Calculated properties

At the PBEsol level, a Cd-on-Al substitution in AlSnO₃ (space group P-31m) (site fraction 1/6) shows a substitution energy of 7.73 eV.

At the HSE06 level, Bi substituting for Si in Mg2GeSiN4 (space group Pmn21) (1 in 4) shows a substitution energy of 6.83 eV.